When LaSi₂ (space group I4₁/amd) (La excess of 0.2 at.%) is calculated with PBEsol + dilute-defect thermodynamics (remark: the same calculation in r2SCAN missed its lab check on diffusion in compounds), the Q_eff (Si vacancy, ∥ c, 300 °C), formation plus migration is 0.35 eV and the Arrhenius activation energy of Dc for the La antisite-vacancy pair at 300 °C, including defect formation and migration is 3.12 eV.
We ran r2SCAN+rVV10 on wurtzite-structure ZnO with 4.17% cation-site occupancy by lanthanum and 2.08% charge-compensating metal-site vacancies (zero stress, single Zn₄₅La₂O₄₈ SQS, monodomain state) (remark: not checked against measurements) and found that its piezoelectric stress coefficient e33 is 1.45 C/m2, its piezoelectric stress coefficient e31 is -0.52 C/m2, its piezoelectric stress coefficient e15 is -0.44 C/m2 and its substrate-clamped piezoelectric coefficient (e31,f) is -1.24 C/m2.
We ran binary-encounter-Bethe (BEB) theory on Hartree-Fock orbitals with an ωB97M-V threshold on gaseous MoO2Cl2(NMe3) (name: dichlorodioxo(trimethylamine)molybdenum) (remark: not checked against measurements; Hartree-Fock's electronic state may differ from DFT's) and found that its rate coefficient for ionization by electron impact (Maxwell–Boltzmann distribution, k_BT_e = 2 eV) is 2.4e-16 m³/s, its rate coefficient for ionization by electron impact (Maxwell–Boltzmann distribution, k_BT_e = 3 eV) is 2.6e-15 m³/s, its rate coefficient for ionization by electron impact (Maxwell–Boltzmann distribution, k_BT_e = 5 eV) is 2.1e-14 m³/s and its rate coefficient for ionization by electron impact (Maxwell–Boltzmann distribution, k_BT_e = 10 eV) is 1.3e-13 m³/s.
We ran ωB97X-D3(BJ) on gaseous Zr(NH2)(NMe2)2 (name: amidobis(dimethylamido)zirconium) and found that its Hirshfeld charge on Zr is 0.51 e, its q_Hirshfeld(NH2 ligand) is -0.21 e, its q_Hirshfeld per NMe2 ligand is -0.15 e, its Zr Hirshfeld spin population is 0.95, its Hirshfeld spin density on the amido ligand is 0.01 and its Hirshfeld spin on each dimethylamide ligand is 0.02.
When Sr₂ZrO₄ (Ruddlesden-Popper) (relaxed to zero stress) is calculated with LDA (remark: not checked against measurements), the energy relative to 1 perovskite SrZrO3 + 1 rock-salt SrO is 133.6 meV per formula unit.
We ran r2SCAN-D4//ωB97X-D3(BJ) on dissociative electron attachment to gas-phase GaI₂ yielding I⁻ and GaI (remark: not checked against measurements) and found that its minimum energy thermochemically required for the reaction at 0 K is -1.72 eV.
We ran HSE06 on a Si dangling bond (backed by two O and one Si) with added H near the interface of SiO2 on Si(111) (z = 1.4 Å into amorphous SiO₂, with z = 0 at interface 1) (remark: one site in one model; shallow levels aren't counted; a lower structure may be missing) and found that its charge state of lowest formation energy over the whole Si band gap is 0.00 e.
When atomic N adsorbed on amorphous Al2O3 with 7.2 F per nm² (θ = 0.90 nm⁻²) is calculated with r2SCAN+rVV10 (remark: one small patch, and a learned potential made the glass; the surface is metastable, as it has a lower form; a bond of the surface opens), the surface deformation energy is 4.54 eV, the interaction term of the adsorption energy, with adsorbate and surface in their deformed geometries is -6.41 eV, the non-local dispersion part of the adsorption energy is -0.08 eV, the adsorption ΔZPE is 0.12 eV and the top harmonic vibrational wavenumber of the adsorbate is 1230 cm^-1.
We ran HSE06 on r2SCAN geometries on an O vacancy (charge +1; the missing O was bonded to 1 In and 2 Ga; nearest metals Ga at 1.7 Å, In at 2.1 Å, Ga at 2.5 Å, In at 3.1 Å and Ga at 3.6 Å) in amorphous In-Ga-O with In:Ga = 1:2 (remark: not checked against measurements; a learned potential made the glass; this form is never the stable one in HSE06) and found that its standard deviation of the full EPR spectrum due to In, Ga and H hyperfine splittings is 160.6 mT, its RMS field spread σB of the whole In, Ga and H EPR hyperfine pattern about its center of gravity (largest single-nucleus contribution excluded) is 55.4 mT and its spin-density participation ratio normalised to a cell of about 180 atoms is 0.040.
We ran r²SCAN on an O atom (neighbours Zn at 1.89 Å (which has 3 O), In at 2.18 Å (5 O), In at 2.27 Å (5 O), In at 2.27 Å (5 O); 2.61 Å from the defect) at an O vacancy (charge +2; the missing O was bonded to 2 In and 2 Zn; nearest metals Zn at 2.3 Å, In at 2.6 Å, Zn at 2.8 Å, In at 2.8 Å and Ga at 3.1 Å) in amorphous In-Ga-Zn-O (In:Ga:Zn = 5:1:3) (remark: such values missed their lab check; a learned potential made the glass; includes a lasting rearrangement of the glass) and found that its nuclear quadrupole coupling constant C_Q of ¹⁷O is -2.12 MHz and its quadrupole asymmetry parameter η is 0.78.
We ran scalar-relativistic CCSD(T) on an isolated pair of neutral Mg and Fe atoms (lowest electronic state found, head-on collision, by centre-of-mass energy) (remark: not checked against measurements) and found that its distance of closest approach at 1 eV is 2.100 angstrom, its distance of closest approach at 3 eV is 1.785 angstrom, its distance of closest approach at 10 eV is 1.436 angstrom, its distance of closest approach at 100 eV is 0.880 angstrom, its distance of closest approach at 300 eV is 0.639 angstrom and its distance of closest approach at 1000 eV is 0.4265 angstrom.
When CH₃F/Al₃Ta(110) (Al-terminated) is calculated with detailed balance with unit sticking on r2SCAN+rVV10//rev-vdW-DF2 (remark: the same calculation in rev-vdW-DF2 missed its lab check on binding energies), the log10 of the desorption rate constant in s⁻¹ at 200 °C is 11.7, the log10 of the desorption rate constant in s⁻¹ at 300 °C is 12.1 and the log10 of the desorption rate constant in s⁻¹ at 400 °C is 12.3.